DFT results

Au3 Cs1 K2 in P4/mmm was studied in DFT (PBEsol), where its GH equals 8.15 GPa, its Hill Young's modulus EH equals 21.20 GPa, its elastic constant C11 equals 26.04 GPa, its elastic constant C12 equals 13.57 GPa, its elastic constant C13 equals 15.40 GPa and its elastic constant C33 equals 19.85 GPa. ordered Al2Sn0.5Si0.5Se in I-4 was studied in B3LYP, where its theoretical E_gap equals 2.08 eV. Cu4 Fe1 S4 in I-42m was studied in HSE06 hybrid DFT, where its electronic DOS in a window of about ±0.2 eV centered on the Fermi energy equals 0.259 states/eV per atom, its near-EF spin polarization equals 92.81 % and its maximum spin magnetic moment on a single atom equals 3.599 μ_B. CuAl in Pm-3m (+2.4% biaxial strain in the (001) plane, other dimensions held) was studied in HISS (remark: without LO-TO splitting), where its maximum zone-center phonon frequency (no LO-TO splitting) equals 225 1/cm.